crystal; space group; system; method; remark; result
tetragonal IrTaO₄; I4₁md; -; r2SCAN meta-GGA; -; atomic volume 11.4 A^3/atom
trigonal Ga₂BP₃; P3m1; -1.2% strain applied along the [0001] axis; r2SCAN meta-GGA; -; ⟨ε⊥⟩ 0.233 %
monoclinic LiTa₂NbO₈; C2; -; r2SCAN meta-GGA; -; atomic volume 11.5 A^3/atom
rhombohedral NiAgCu₃; R3m; -; r2SCAN meta-GGA; without LO-TO splitting; highest optical phonon frequency at Γ 262 cm⁻¹